Computed values

DFT-r2SCAN predicts that the (101) surface plane of As3 Ba2 La4 N2 [No. 139] (film thickness 9.5 Å) has a density of states N(E) averaged over approximately E_F ± 0.2 eV of 0.564 states/eV per atom.
DFT (LDA) predicts that Co2 Ni1 Pd6 [No. 69] has a density of states N(E) averaged over approximately E_F ± 0.2 eV of 1.081 states/eV per atom, a spin polarization around the Fermi energy of -67.72 % and a maximum local spin moment of 2.003 Bohr magnetons.
DFT-r2SCAN gives the (001) surface plane of Ag8 Cr1 [No. 139] (film thickness 4.1 Å) (remark: doubtful) a density of states N(E) averaged over approximately E_F ± 0.2 eV of 0.378 states/eV per atom and a spin polarization around the Fermi energy of -16.70 %.
DFT-PBEsol predicts that the (001) surface of Ba4InO [I41/a] (18.0 Å film) has a density of states N(E) averaged over approximately E_F ± 0.2 eV of 1.157 states/eV per atom.
r2SCAN+rVV10 gives the (110) surface plane of Ir4 Ni1 W5 [No. 123] (film thickness 7.7 Å) a density of states N(E) averaged over approximately E_F ± 0.2 eV of 0.783 states/eV per atom.
HSE12 predicts that the (11-20) surface plane of Al1 Ga2 Pt2 [No. 164] (film thickness 12.7 Å) has a density of states N(E) averaged over approximately E_F ± 0.2 eV of 0.242 states/eV per atom.
DFT-PBEsol predicts that the (311) surface plane of L12 Ni3Ge (film thickness 6.4 Å) has a density of states N(E) averaged over approximately E_F ± 0.2 eV of 1.127 states/eV per atom.
SOGGA predicts that the (11-20) surface plane of Au4 Ba1 La1 [No. 191] (film thickness 9.5 Å) has a density of states N(E) averaged over approximately E_F ± 0.2 eV of 0.532 states/eV per atom.
DFT-PBEsol gives the (001) surface plane of N3 Nb1 Zr3 [No. 63] (film thickness 11.5 Å) a density of states N(E) averaged over approximately E_F ± 0.2 eV of 0.536 states/eV per atom.
DFT-PBEsol gives the (100) surface plane of Mo1 Ta1 W1 [No. 107] (film thickness 12.7 Å) a density of states N(E) averaged over approximately E_F ± 0.2 eV of 0.816 states/eV per atom.
rVV10 predicts that a nanosheet of Cl1 Zr1 [No. 164] (3-layer) has a density of states N(E) averaged over approximately E_F ± 0.2 eV of 0.569 states/eV per atom.
DFT-PBEsol gives a thin (0001)-oriented layer of Co4 Fe1 (roughly 8 Å in thickness, a {111} face of the cubic parent, outermost cobalt substituted with nickel) a density of states N(E) averaged over approximately E_F ± 0.2 eV of 1.165 states/eV per atom, a spin polarization around the Fermi energy of -64.94 % and a maximum local spin moment of 2.495 Bohr magnetons.
optPBE-vdW predicts that the (100) surface plane of Mo1 Nb3 Ta1 [No. 2] (film thickness 10.3 Å) has a density of states N(E) averaged over approximately E_F ± 0.2 eV of 1.073 states/eV per atom.
DFT-r2SCAN gives the (110) surface plane of ordered Sr0.5Ca2.5Zn2 [No. 123] (film thickness 10.4 Å) (remark: doubtful) a density of states N(E) averaged over approximately E_F ± 0.2 eV of 0.915 states/eV per atom.
TASK gives the (101) surface plane of Al1 Hf8 [No. 139] (film thickness 7.8 Å) a density of states N(E) averaged over approximately E_F ± 0.2 eV of 0.975 states/eV per atom.
v2-sregTM predicts that the (110) surface of TiWN [I41md] (7.4 Å film) has a density of states N(E) averaged over approximately E_F ± 0.2 eV of 0.750 states/eV per atom.
DFT-r2SCAN gives a thin (11-20)-oriented layer of Al2 Mg1 Pt4 Y1 (≈9-Å-thick layer with the outermost Mg substituted by Cd, indices in the ordered crystal's lattice basis) a density of states N(E) averaged over approximately E_F ± 0.2 eV of 0.430 states/eV per atom.
DFT-r2SCAN predicts that the (100) surface plane of K2NiF4-type Sr2RuO4 (film thickness 7.7 Å) has a density of states N(E) averaged over approximately E_F ± 0.2 eV of 0.618 states/eV per atom.
DFT-r2SCAN gives the (10-10) surface of Sc4PdNi3 [R-3m] (5.2 Å film) a density of states N(E) averaged over approximately E_F ± 0.2 eV of 0.698 states/eV per atom.
DFT-r2SCAN gives the (10-10) surface plane of Sc6 Te2 Zn1 [No. 189] (film thickness 20.0 Å) a density of states N(E) averaged over approximately E_F ± 0.2 eV of 1.075 states/eV per atom.
BEEF-vdW gives the (110) surface plane of Mg1 Rh1 Ru1 Si1 [No. 216] (film thickness 10.5 Å) a density of states N(E) averaged over approximately E_F ± 0.2 eV of 0.480 states/eV per atom.
DFT-HSE06 gives the (100) surface plane of Au4 Cu3 In1 Sn4 [No. 12] (film thickness 19.9 Å) a density of states N(E) averaged over approximately E_F ± 0.2 eV of 0.274 states/eV per atom.
DFT-PBEsol gives the (100) surface plane of Ca3 Ga2 Ge2 [No. 71] (film thickness 10.1 Å) a density of states N(E) averaged over approximately E_F ± 0.2 eV of 0.750 states/eV per atom.
BEEF-vdW predicts that the (110) surface of YZrZn2 [Fm-3m] (9.6 Å film) has a density of states N(E) averaged over approximately E_F ± 0.2 eV of 1.058 states/eV per atom.
SCAN+rVV10 predicts that Ga1 Rh1 Ru1 Zr1 [No. 216] has a density of states N(E) averaged over approximately E_F ± 0.2 eV of 0.084 states/eV per atom.
DFT-r2SCAN gives Al2 Ni2 Y1 [No. 139] a density of states N(E) averaged over approximately E_F ± 0.2 eV of 0.624 states/eV per atom.
DFT-PBEsol predicts that the (0001) surface plane of Au2 In2 Ni3 [No. 166] (film thickness 6.7 Å) (remark: doubtful) has a density of states N(E) averaged over approximately E_F ± 0.2 eV of 0.582 states/eV per atom.
DFT-r2SCAN gives the (11-20) surface plane of Ba2 Ga6 Pd1 Pt1 [No. 166] (film thickness 9.8 Å) (remark: doubtful: the cell's symmetry or starting geometry may have kept it from a lower structure) a density of states N(E) averaged over approximately E_F ± 0.2 eV of 0.403 states/eV per atom.
OFR2 gives Cu1 Sn2 [No. 225] (remark: doubtful) a density of states N(E) averaged over approximately E_F ± 0.2 eV of 0.504 states/eV per atom and an avg. Fermi velocity v_F of 10.58 10⁵ m/s.
OFR2 gives Pd2 Pt3 Zn4 [No. 164] a density of states N(E) averaged over approximately E_F ± 0.2 eV of 0.276 states/eV per atom.
r2SCAN+SOC gives the (001) surface plane of Ca1 In1 Mg1 [No. 129] (film thickness 16.4 Å) (remark: doubtful) a density of states N(E) averaged over approximately E_F ± 0.2 eV of 0.533 states/eV per atom.
DFT-PBEsol predicts that a thin (110)-oriented layer of Pd5 Sn1 (roughly 9 Å in thickness, a {111} face of the cubic parent, outermost palladium substituted with copper) has a density of states N(E) averaged over approximately E_F ± 0.2 eV of 0.413 states/eV per atom.